Calculated properties

Q: What does r2SCAN+rVV10 give for the ligand transfer F* + SiCl4 → Cl* + SiFCl3, which hands Cl to the added Zr atom (originally bonded to 6 F; already with 1 Cl in place of as many F) on β-ZrF4(100) with one added ZrF4 unit (1.54 nm² cell)?
A: The new chlorine–zirconium bond length in the product is 2.34 Å.